monoclinic Cs₂HfBr₂I₄ [C2/m] | PBEsol (remark: doubtful) | electron effective mass: 0.99 m0
rhombohedral Lu₂In₂GaN₅ [R3̄m] | TASK | electron effective mass: 0.18 m0
tetragonal K₂GaH₅ [P4/mmm] | HISS | electron effective mass: 0.41 m0
trigonal ScNaTe₂ [P3̄m1] | HLE17 (remark: doubtful) | electron effective mass: 1.04 m0
Li2Ga2STe3 [C2] | optB88-vdW | electron effective mass: 0.26 m0
monoclinic AgGeTaO₅ [C2/c] | PBEsol | electron effective mass: 0.43 m0
cubic Cs₂NaRhCl₆ [Fm3̄m] | TM | electron effective mass: 0.75 m0
orthorhombic Cs₂TlPO₄ [Imm2] | mTASK | electron effective mass: 1.02 m0